| Crystal | Symmetry | System | Functional | Remark | Result |
|---|---|---|---|---|---|
| hexagonal vanadium diboride | - | molybdenum dopant on a vanadium site (Mo_{V}), 1 of 8 replaced | DFT (LDA) | - | substitution energy E_sub 1.46 eV |
| NiAlS2(110) surface | I-42d | t_film = 3.7 Å | DFT-PBEsol | - | total magnetic moment per atom 0.25 μB/atom |
| HfRhNiZn | I-4m2 | - | rVV10 | - | D(E) averaged from about 0.4 eV below to about 0.4 eV above EF 0.402 states/eV per atom |
| Sc2Pd2Ag | P4/mbm | (100) surface, 7.3 Å film | DFT-PBEsol | - | calculated VBM–CBM gap 0.00 eV |
| ZrCuGaSe3 | Cmcm | (110) surface, 10.8 Å film | DFT-HSE06 | - | EA 4.05 eV |
| SnTeS4 | Pmn21 | sheet, 1L | HSE06+D3(BJ) | - | calculated VBM–CBM gap 1.42 eV |
| Ni3GeTe2 | P63/mmc | sheet, 2-layer stack | r²SCAN+rVV10 | - | cleaving energy 0.48 J m-2 |
| Zn2CdO3(100) surface | Cmc21 | t_film = 10.1 Å | DFT-PBEsol | - | γ_surf 1.02 J m-2 |
| NiAuIn2 | - | (11-20) film, ~8 Å thick, outermost In replaced by Ag | DFT-r2SCAN | - | E_vac − EF 4.47 eV |
| BaIn2O4 | Fd-3m | - | DFT-r2SCAN | - | unit-cell parameter a 9.667 Å |
| Lu3Au3Sb4 | I-43d | Sc substituting for Lu, 1 in 12 | DD-r²SCANH | - | calculated largest energy gap near the Fermi level 0.961 eV; calculated E_LUMO − E_HOMO 0.961 eV |
| RhSn4(110) surface | Ccce | t_film = 11.1 Å | DFT-HSE06 | doubtful: it includes the strain energy of another functional's geometry | γ_surf 0.74 J m-2 |